Calculated properties

Hf5Sn3B4N4 (space group Cm) by PBEsol -> mean bond length at the Hf site for 5-fold coordination 2.286 Å, mean bond length at the Sn site for 5-fold coordination 2.729 Å
Hf3ZrTi4As4 (space group Amm2) by r2SCAN -> mean bond length at the Hf site for 5-fold coordination 2.764 Å